DFT results

We ran GGA-PBEsol on monoclinic Cr5Te8 and found that its theoretical band gap is 0.0 eV. We ran PET-MAD-S 1.6 (machine-learned potential) on Ti6NbAl5 (P2/m) (at 8 GPa) and found that its volume is 15 Å³ per atom. When rhombohedral CsSe3Cl (R3m, no. 160) is calculated with MACE-MPA-0 (machine-learned potential) (remark: doubtful: it relaxed to a cell whose proportions differ from the given one's by over 8%), the energy of formation is -0.5 eV per atom. When cubic FeCoAl4O8 (F-43m, no. 216) is calculated with GGA-PBEsol (remark: not the ground state), the density of states within about 0.4 eV of the Fermi level is 0.382 states/eV per atom, the spin polarisation near the Fermi level is -100 %, the shear modulus (Hill average) is 85.17 GPa, the Young's modulus (Hill average) is 224.3 GPa, the elastic constant C11 is 270.9 GPa and the elastic constant C12 is 170.3 GPa. When wurtzite CdTe (P63mc) (+3.6% shear strain between [11-20] and [1-100]) is calculated with Stillinger-Weber (force field), the energy relative to the unstrained cell is 2.156 meV/atom and the shear stress is 0.559 GPa. We ran r²SCAN+rVV10 on monoclinic GePS (C2/m, no. 12) and found that its mean distance from the P site to its 2 nearest neighbours is 2.353 Å. We ran PET-OMAD-S (machine-learned potential) on In5CN4 (I4/m) and found that its volume is 13 Å³ per atom. We ran r²SCAN on orthorhombic yttrium monoaluminate (YAlO3) (Pnma, no. 62) and found that its theoretical band gap is 6.2 eV. When corundum-type Mg4Ta2O9 (-1% biaxial strain in the (11-20) plane) is calculated with GGA-PBEsol, the strain normal to the (11-20) plane is 0.733 %. We ran Stillinger-Weber (force field) on rhombohedral Cd5Hg3Se6Te2 (R3m, no. 160) (-1.5% uniaxial strain along [1-100]) and found that its volume is 29 Å³ per atom. We ran MEAM (force field) on monoclinic Ni3Fe2Co (Cm, no. 8) (remark: without LO-TO splitting) and found that its top optical phonon is 293 cm⁻¹. We ran GGA-PBEsol on cubic MnIr3 (Pm-3m, no. 221) and found that its density is 19.48 g/cm³, its mean distance to the nearest neighbour is 2.670 Å, its lattice constant a is 3.776 Å and its mean distance from the Mn site to its 12 nearest neighbours is 2.670 Å.